We ran HSE06 on vacancy-mediated Hf diffusion on the Al sublattice in wurtzite aluminum nitride (space group P6_3mc) (path: the lowest for long-range travel, charge -2) (remark: a rival form or path lies close; not checked against measurements) and found that its lowest eigenvalue of the saddle-point elastic dipole tensor relative to the orientation-averaged ground state (positive for lattice expansion) is -7.9 eV, its middle principal value of the elastic dipole difference between the transition state and the orientational average of the ground state, positive for expansion is 1.3 eV and its largest principal value of the saddle-point elastic dipole tensor relative to the orientationally averaged ground-state dipole tensor (positive for lattice expansion) is 17.9 eV.

We ran r²SCAN on vacancy-mediated Se diffusion on the Si sublattice in 4H-silicon carbide (space group P6_3mc) (path: the lowest for long-range travel within one plane, charge -2) (remark: a rival form or path lies close; not checked against measurements) and found that its lowest eigenvalue of the saddle-point elastic dipole tensor relative to the orientation-averaged ground state (positive for lattice expansion) is -3.3 eV, its middle principal value of the elastic dipole difference between the transition state and the orientational average of the ground state, positive for expansion is 1.0 eV and its largest principal value of the saddle-point elastic dipole tensor relative to the orientationally averaged ground-state dipole tensor (positive for lattice expansion) is 15.2 eV.

We ran GGA-PBEsol on vacancy-mediated Cu diffusion on the Be sublattice in bromellite (beryllium oxide) (path: the lowest for long-range travel within one plane, charge -2) (remark: a rival form or path lies close; the supercell may bias an open shell's anisotropy; not checked against measurements) and found that its lowest eigenvalue of the saddle-point elastic dipole tensor relative to the orientation-averaged ground state (positive for lattice expansion) is -5.0 eV, its middle principal value of the elastic dipole difference between the transition state and the orientational average of the ground state, positive for expansion is -3.6 eV and its largest principal value of the saddle-point elastic dipole tensor relative to the orientationally averaged ground-state dipole tensor (positive for lattice expansion) is 7.8 eV.

We ran HSE06 on vacancy-mediated P diffusion on the As sublattice in zinc-blende gallium arsenide (space group F-43m) (path: the lowest for long-range travel, charge +1) (remark: a rival form or path lies close; the same calculation in r2SCAN missed its lab check) and found that its lowest eigenvalue of the saddle-point elastic dipole tensor relative to the orientation-averaged ground state (positive for lattice expansion) is -5.3 eV, its middle principal value of the elastic dipole difference between the transition state and the orientational average of the ground state, positive for expansion is 2.6 eV and its largest principal value of the saddle-point elastic dipole tensor relative to the orientationally averaged ground-state dipole tensor (positive for lattice expansion) is 15.5 eV.

When W migration by the vacancy mechanism in Cu (space group Fm-3m) (path: the lowest for long-range travel, on Cu's site, paired with a vacancy of Cu) is calculated with RPBE (remark: a rival form or path lies close; the same calculation in PBEsol missed its lab check), the lowest eigenvalue of the saddle-point elastic dipole tensor relative to the orientation-averaged ground state (positive for lattice expansion) is -5.7 eV, the middle principal value of the elastic dipole difference between the transition state and the orientational average of the ground state, positive for expansion is -1.7 eV and the largest principal value of the saddle-point elastic dipole tensor relative to the orientationally averaged ground-state dipole tensor (positive for lattice expansion) is 4.5 eV.

We ran RPBE on vacancy-mediated Co diffusion on the Ni sublattice in MnP-type nickel monosilicide (path: the lowest for long-range travel along one line) (remark: a rival form or path lies close; not checked against measurements) and found that its lowest eigenvalue of the saddle-point elastic dipole tensor relative to the orientation-averaged ground state (positive for lattice expansion) is -2.4 eV, its middle principal value of the elastic dipole difference between the transition state and the orientational average of the ground state, positive for expansion is 0.6 eV and its largest principal value of the saddle-point elastic dipole tensor relative to the orientationally averaged ground-state dipole tensor (positive for lattice expansion) is 9.5 eV.

When diffusion of interstitial N in rhombohedral lanthanum aluminate (space group R-3c) (path: the lowest for long-range travel, charge -1) is calculated with r²SCAN (remark: rough, as the host's stress is far from linear; a rival form or path lies close; not checked against measurements), the lowest eigenvalue of the saddle-point elastic dipole tensor relative to the orientation-averaged ground state (positive for lattice expansion) is -9.1 eV, the middle principal value of the elastic dipole difference between the transition state and the orientational average of the ground state, positive for expansion is 4.5 eV and the largest principal value of the saddle-point elastic dipole tensor relative to the orientationally averaged ground-state dipole tensor (positive for lattice expansion) is 10.9 eV.

We ran r²SCAN on diffusion of interstitial B in α-germanium (path: the lowest for long-range travel, charge +1) (remark: a rival form or path lies close; this method missed its lab check) and found that its lowest eigenvalue of the saddle-point elastic dipole tensor relative to the orientation-averaged ground state (positive for lattice expansion) is -2.1 eV, its middle principal value of the elastic dipole difference between the transition state and the orientational average of the ground state, positive for expansion is -2.1 eV and its largest principal value of the saddle-point elastic dipole tensor relative to the orientationally averaged ground-state dipole tensor (positive for lattice expansion) is 1.8 eV.

We ran GGA-PBEsol on diffusion of interstitial Cu in monoclinic zirconia (path: the lowest for long-range travel within one plane, charge +1) (remark: not checked against measurements) and found that its lowest eigenvalue of the saddle-point elastic dipole tensor relative to the orientation-averaged ground state (positive for lattice expansion) is -2.3 eV, its middle principal value of the elastic dipole difference between the transition state and the orientational average of the ground state, positive for expansion is 12.5 eV and its largest principal value of the saddle-point elastic dipole tensor relative to the orientationally averaged ground-state dipole tensor (positive for lattice expansion) is 16.0 eV.

When diffusion of interstitial Zr in anatase (titanium dioxide) (path: the lowest for long-range travel, charge +4) is calculated with r²SCAN (remark: not checked against measurements), the lowest eigenvalue of the saddle-point elastic dipole tensor relative to the orientation-averaged ground state (positive for lattice expansion) is -15.0 eV, the middle principal value of the elastic dipole difference between the transition state and the orientational average of the ground state, positive for expansion is -2.9 eV and the largest principal value of the saddle-point elastic dipole tensor relative to the orientationally averaged ground-state dipole tensor (positive for lattice expansion) is 6.5 eV.

We ran GGA-PBEsol on Y migration by the vacancy mechanism in hexagonal La2O3 (space group P-3m1) (path: the lowest for long-range travel within one plane, on La's site, paired with a vacancy of La, charge -3) (remark: a rival form or path lies close; an unconfirmed saddle; not checked against measurements) and found that its lowest eigenvalue of the saddle-point elastic dipole tensor relative to the orientation-averaged ground state (positive for lattice expansion) is -0.5 eV, its middle principal value of the elastic dipole difference between the transition state and the orientational average of the ground state, positive for expansion is 1.1 eV and its largest principal value of the saddle-point elastic dipole tensor relative to the orientationally averaged ground-state dipole tensor (positive for lattice expansion) is 9.6 eV.

We ran GGA-PBEsol on diffusion of interstitial Co in o-hafnium oxide (space group Pca2_1) (path: the lowest for long-range travel along one line, charge +3) (remark: a change of spin could lower the barrier; the supercell may bias an open shell's anisotropy; not checked against measurements) and found that its lowest eigenvalue of the saddle-point elastic dipole tensor relative to the orientation-averaged ground state (positive for lattice expansion) is -9.7 eV, its middle principal value of the elastic dipole difference between the transition state and the orientational average of the ground state, positive for expansion is -5.0 eV and its largest principal value of the saddle-point elastic dipole tensor relative to the orientationally averaged ground-state dipole tensor (positive for lattice expansion) is 10.2 eV.